Simulation summary

Si vacancy close to the SiO2/strained Si0.5Ge0.5(001) interface (in-plane lattice constant of Si), distance to interface 1 = 0.6 Å, in a-SiO2, nearest neighbors 1 × Ge, 2 × O, 1 × Si; r²SCAN (remark: one site in one model; shallow levels aren't counted; its rebonding leaves an atom further out short of a bond); stable defect charge at EF − EV = 0, with EV that of Si0.5Ge0.5: -1 e; most stable defect charge when the Fermi energy is at the bottom of the Si0.5Ge0.5 conduction band: -2 e